{"formula": "monoclinic CuRa2Br6", "sg": "#14", "xc": "r2SCAN+U+rVV10", "Cu 3d electron count per atom (filled states)": 9.5, "centre of gravity of the occupied Cu 3d states with respect to the top of the valence band [eV]": -3.31, "Br 4p electron count per atom (filled states)": 5.7, "centre of gravity of the occupied Br 4p states with respect to the top of the valence band [eV]": -1.57}
{"formula": "triclinic La[B(OH)4](SO4)·H2O", "sg": "#2", "xc": "r2SCAN+rVV10", "La 5d electron count per atom (filled states)": 1.1, "centre of gravity of the occupied La 5d states with respect to the top of the valence band [eV]": -3.29, "La 4f electron count per atom (filled states)": 0.2, "centre of gravity of the occupied La 4f states with respect to the top of the valence band [eV]": -2.20, "H 1s electron count per atom (filled states)": 0.4, "centre of gravity of the occupied H 1s states with respect to the top of the valence band [eV]": -6.23}
{"formula": "tetragonal RuScLa", "sg": "#129", "xc": "r2SCAN", "La 5d electron count per atom (filled states)": 2.3, "centre of gravity of the occupied La 5d states with respect to the Fermi energy [eV]": -1.97, "La 4f electron count per atom (filled states)": 0.2, "centre of gravity of the occupied La 4f states with respect to the Fermi energy [eV]": -1.95, "Sc 3d electron count per atom (filled states)": 1.7, "centre of gravity of the occupied Sc 3d states with respect to the Fermi energy [eV]": -1.61}
{"formula": "CaLa4Ag5", "sg": "P4/mmm", "xc": "r2SCAN", "La 5d electron count per atom (filled states)": 2.3, "centre of gravity of the occupied La 5d states with respect to the Fermi energy [eV]": -1.72, "La 4f electron count per atom (filled states)": 0.1, "centre of gravity of the occupied La 4f states with respect to the Fermi energy [eV]": -1.52, "Ag 4d electron count per atom (filled states)": 9.8, "centre of gravity of the occupied Ag 4d states with respect to the Fermi energy [eV]": -5.04}
{"formula": "triclinic C12H20N6O2", "sg": "#2", "xc": "r2SCAN+rVV10", "C 2p electron count per atom (filled states)": 2.7, "centre of gravity of the occupied C 2p states with respect to the top of the valence band [eV]": -5.14, "H 1s electron count per atom (filled states)": 0.7, "centre of gravity of the occupied H 1s states with respect to the top of the valence band [eV]": -5.25, "O 2p electron count per atom (filled states)": 4.7, "centre of gravity of the occupied O 2p states with respect to the top of the valence band [eV]": -3.41}
{"formula": "tetragonal Ga4Pt3NiY2", "sg": "#115", "xc": "r2SCAN", "Ga 4s electron count per atom (filled states)": 1.2, "centre of gravity of the occupied Ga 4s states with respect to the Fermi energy [eV]": -7.08, "Ga 4p electron count per atom (filled states)": 2.3, "centre of gravity of the occupied Ga 4p states with respect to the Fermi energy [eV]": -3.47}
{"formula": "Ag8AlSn2", "sg": "P-1", "xc": "r2SCAN", "Ag 4d electron count per atom (filled states)": 9.8, "centre of gravity of the occupied Ag 4d states with respect to the Fermi energy [eV]": -5.21, "Al 3p electron count per atom (filled states)": 2.5, "centre of gravity of the occupied Al 3p states with respect to the Fermi energy [eV]": -3.62, "Sn 5s electron count per atom (filled states)": 1.6, "centre of gravity of the occupied Sn 5s states with respect to the Fermi energy [eV]": -7.55}
{"formula": "orthorhombic Au2Pd2Ca3Ge4", "sg": "#71", "xc": "r2SCAN", "Pd 4d electron count per atom (filled states)": 9.3, "centre of gravity of the occupied Pd 4d states with respect to the Fermi energy [eV]": -3.68, "Au 5d electron count per atom (filled states)": 9.7, "centre of gravity of the occupied Au 5d states with respect to the Fermi energy [eV]": -5.27, "Ge 4s electron count per atom (filled states)": 1.5, "centre of gravity of the occupied Ge 4s states with respect to the Fermi energy [eV]": -8.96}
{"formula": "monoclinic AuAg2Br6", "sg": "#14", "xc": "r2SCAN+rVV10", "Ag 4d electron count per atom (filled states)": 9.7, "centre of gravity of the occupied Ag 4d states with respect to the Fermi energy [eV]": -3.42, "Au 5d electron count per atom (filled states)": 9.2, "centre of gravity of the occupied Au 5d states with respect to the Fermi energy [eV]": -4.66, "Br 4p electron count per atom (filled states)": 5.3, "centre of gravity of the occupied Br 4p states with respect to the Fermi energy [eV]": -2.79}
{"formula": "monoclinic C4H10CdN6OS2", "sg": "#13", "xc": "r2SCAN+rVV10", "Cd 4d electron count per atom (filled states)": 9.9, "centre of gravity of the occupied Cd 4d states with respect to the top of the valence band [eV]": -7.38, "C 2p electron count per atom (filled states)": 2.2, "centre of gravity of the occupied C 2p states with respect to the top of the valence band [eV]": -4.49, "O 2p electron count per atom (filled states)": 5.0, "centre of gravity of the occupied O 2p states with respect to the top of the valence band [eV]": -4.38}
{"formula": "monoclinic Y2GeRuO8", "sg": "#5", "xc": "r2SCAN", "Ru 4d electron count per atom (filled states)": 5.4, "centre of gravity of the occupied Ru 4d states with respect to the top of the valence band [eV]": -5.34, "O 2p electron count per atom (filled states)": 4.9, "centre of gravity of the occupied O 2p states with respect to the top of the valence band [eV]": -3.20}
{"formula": "orthorhombic TlNa2Br5", "sg": "#63", "xc": "r2SCAN+rVV10", "Tl 6s electron count per atom (filled states)": 1.2, "centre of gravity of the occupied Tl 6s states with respect to the top of the valence band [eV]": -5.73, "Tl 6p electron count per atom (filled states)": 1.4, "Br 4p electron count per atom (filled states)": 5.5, "centre of gravity of the occupied Br 4p states with respect to the top of the valence band [eV]": -1.42}
{"formula": "C18H30Cl2O2P2PtS2", "sg": "P-1", "xc": "r2SCAN+rVV10", "Cl 3p electron count per atom (filled states)": 5.4, "centre of gravity of the occupied Cl 3p states with respect to the top of the valence band [eV]": -2.67}
{"formula": "monoclinic Er2LaK3Se6", "sg": "#12", "xc": "r2SCAN+rVV10", "Se 4p electron count per atom (filled states)": 4.9, "centre of gravity of the occupied Se 4p states with respect to the top of the valence band [eV]": -1.42}
{"formula": "rhombohedral Zn2RhSr", "sg": "#166", "xc": "r2SCAN", "Rh 4d electron count per atom (filled states)": 9.0, "centre of gravity of the occupied Rh 4d states with respect to the Fermi energy [eV]": -1.96, "Zn 3d electron count per atom (filled states)": 10, "centre of gravity of the occupied Zn 3d states with respect to the Fermi energy [eV]": -7.32}
{"formula": "cubic CdPd3H", "sg": "#221", "xc": "r2SCAN", "Pd 4d electron count per atom (filled states)": 9.5, "centre of gravity of the occupied Pd 4d states with respect to the Fermi energy [eV]": -2.37, "Cd 4d electron count per atom (filled states)": 10, "centre of gravity of the occupied Cd 4d states with respect to the Fermi energy [eV]": -8.56, "H 1s electron count per atom (filled states)": 1.1, "centre of gravity of the occupied H 1s states with respect to the Fermi energy [eV]": -7.07}
{"formula": "Mn2MoAl", "sg": "Fm-3m", "xc": "r2SCAN", "Mn 3d electron count per atom (filled states)": 5.7, "centre of gravity of the occupied Mn 3d states with respect to the Fermi energy [eV]": -2.90, "Mo 4d electron count per atom (filled states)": 5.4, "centre of gravity of the occupied Mo 4d states with respect to the Fermi energy [eV]": -2.79, "Al 3p electron count per atom (filled states)": 2.7, "centre of gravity of the occupied Al 3p states with respect to the Fermi energy [eV]": -3.34}
{"formula": "monoclinic C2H7N3S", "sg": "#14", "xc": "r2SCAN+rVV10", "S 3p electron count per atom (filled states)": 4.5, "centre of gravity of the occupied S 3p states with respect to the top of the valence band [eV]": -1.25}
{"formula": "monoclinic IrK2Cs2O4", "sg": "#12", "xc": "r2SCAN", "Cs 5p electron count per atom (filled states)": 5.9, "centre of gravity of the occupied Cs 5p states with respect to the top of the valence band [eV]": -8.89, "K 3p electron count per atom (filled states)": 5.9, "centre of gravity of the occupied K 3p states with respect to the top of the valence band [eV]": -14.18, "Ir 5d electron count per atom (filled states)": 6.7, "centre of gravity of the occupied Ir 5d states with respect to the top of the valence band [eV]": -3.77}
{"formula": "Pd3AgAu2", "sg": "Cmmm", "xc": "r2SCAN", "Pd 4d electron count per atom (filled states)": 9.4, "centre of gravity of the occupied Pd 4d states with respect to the Fermi energy [eV]": -2.00, "Ag 4d electron count per atom (filled states)": 9.8, "centre of gravity of the occupied Ag 4d states with respect to the Fermi energy [eV]": -4.22, "Au 5d electron count per atom (filled states)": 9.7, "centre of gravity of the occupied Au 5d states with respect to the Fermi energy [eV]": -4.02}
{"formula": "tetragonal ZnNi3Ca2Si4", "sg": "#115", "xc": "r2SCAN", "Ni 3d electron count per atom (filled states)": 8.9, "centre of gravity of the occupied Ni 3d states with respect to the Fermi energy [eV]": -2.24, "Zn 3d electron count per atom (filled states)": 9.9, "centre of gravity of the occupied Zn 3d states with respect to the Fermi energy [eV]": -7.68, "Si 3p electron count per atom (filled states)": 3.4, "centre of gravity of the occupied Si 3p states with respect to the Fermi energy [eV]": -3.24}
{"formula": "tetragonal SnGa5Mg4", "sg": "#123", "xc": "r2SCAN", "Sn 5p electron count per atom (filled states)": 2.2, "centre of gravity of the occupied Sn 5p states with respect to the Fermi energy [eV]": -4.14}
{"formula": "monoclinic IrGaLi4O6", "sg": "#5", "xc": "r2SCAN", "Ga 4s electron count per atom (filled states)": 0.5, "centre of gravity of the occupied Ga 4s states with respect to the top of the valence band [eV]": -6.53, "Ga 4p electron count per atom (filled states)": 0.7, "centre of gravity of the occupied Ga 4p states with respect to the top of the valence band [eV]": -5.19, "Ir 5d electron count per atom (filled states)": 6.4, "centre of gravity of the occupied Ir 5d states with respect to the top of the valence band [eV]": -4.47}
{"formula": "cubic ordered RhGa0.5Al0.5", "sg": "#225", "xc": "r2SCAN", "Al 3p electron count per atom (filled states)": 2.0, "centre of gravity of the occupied Al 3p states with respect to the Fermi energy [eV]": -5.03}